- Rh₂YCa (space group P4/mmm, No. 123): r²SCAN+rVV10 density 7.10 g/cm³, energy above competing phases 19 meV/atom, cohesive energy 5.16 eV/atom, states at Fermi level 0.35 per eV per atom
- ScInTe3 (space group Cmc21): derived from HSE06, and from the study of doping limits (r²SCAN+rVV10, against HSE06's band edges) span between the two doping limits 1.41 eV